DFT results

wurtzite AlN (P63mc, No. 186), interstitial cobalt (Co_i) | hybrid DFT (HSE06) | transition level above valence band (+3/+2): 0.10 eV | transition level below conduction band (+3/+2): 5.50 eV | transition level above valence band (+2/+1): 1.41 eV | transition level below conduction band (+2/+1): 4.19 eV | transition level above valence band (+1/0): 4.37 eV | transition level below conduction band (+1/0): 1.23 eV
tetragonal LaMnCuGe2(001) slab (I-4m2, No. 119), top layer half a layer of La, then Ge | DFT (r2SCAN) | tensile surface stress averaged over directions: 0.9 N/m
Ti9Se2 (Pbam), dilute Al solute | DFT (r2SCAN) (remark: it replaces Ti; with a chemical potential of 0.0 eV for the replaced atom) | heat of solution from its element: -0.71 eV
chalcopyrite AgGaSe2, gallium-site vacancy (V_Ga) | hybrid DFT (HSE06) (remark: further charges may be stable) | transition level above valence band (+2/+1): 0.17 eV | transition level below conduction band (+2/+1): 1.26 eV | transition level above valence band (+1/-1): 0.49 eV | transition level below conduction band (+1/-1): 0.95 eV | transition level above valence band (-1/-2): 0.51 eV | transition level below conduction band (-1/-2): 0.93 eV
monoclinic Ba3Sn2P4 (P21/c, No. 14) | r²SCAN+rVV10 | formation energy: -0.96 eV per atom
4H-SiC (P63mc), vacancy of Si next to a vacancy of Si | hybrid DFT (HSE06) (remark: v_Si–v_Si(-2) can rearrange into a lower defect; another spin is within 0.1 eV) | net spin moment (charge -2): 6 μB
monoclinic ordered CaSe0.2S0.8 (C2/m, No. 12), selenium-site vacancy (V_Se) | r²SCAN with HSE06 band edges (remark: further charges may be stable) | unpaired electrons (charge +2): 0.00 | unpaired electrons (charge +1): 1 | unpaired electrons (charge 0): 0.00
monoclinic GaVO4(100) slab (C2/m, No. 12), top layer O, then V, from the bulk band edges | DFT (r2SCAN) | ionization potential: 9.32 eV
Li2TaNbO6 (R3), Li migration by the interstitial mechanism, charge: 1, path: the easiest | HSE06 on a learned potential's paths | migration barrier: 0.72 eV
trigonal Hf2(CN2)N2 (P-3m1, No. 164), interstitial hydrogen (H_i), under the most favorable growth conditions for the defect | r²SCAN with HSE06 band edges | formation energy with Fermi level in mid gap: 1.33 eV
tetragonal La2FeCoSi2(001) slab (P-4m2, No. 115), top layer La, then Si | DFT (r2SCAN) | work function: 2.14 eV
monoclinic Ca3Ge2P4 (P21/c, No. 14), silicon replacing phosphorus (Si_P), Wyckoff 4e, fractional coordinates (0.49, 0.2, 0.77), defect formation energy minimized over allowed chemical potentials | r²SCAN with HSE06 band edges | formation energy with Fermi level in mid gap: 1.66 eV
ZnTe, argon hopping between interstitial positions, zinc-blende, charge state 0 | RPA+ on HSE06's orbitals (remark: this method missed its lab check) | migration barrier (in all three dimensions): 0.97 eV
Cu2InGaTe2Se2 (C2), Te vacancy, in the growth that favours it most | r²SCAN+rVV10 with HSE06 band edges (remark: further charges may be stable) | formation energy with Fermi level in mid gap: 2.14 eV
ZrSi2O6 (C2/c), Co on Zr's site | r²SCAN with HSE06 band edges (remark: further charges may be stable) | emission width at 300 K (hole capture at charge -2): 0.70 eV
Li2PdCl5 (Cmcm) | r²SCAN+rVV10 | volume: 21.4 Å³ per atom